DFT-LDA run on trigonal ordered TiS₀.₅Se₀.₅Te in No. 156 finished: density of states within about 0.2 eV of the Fermi level = 0.464 states/eV per atom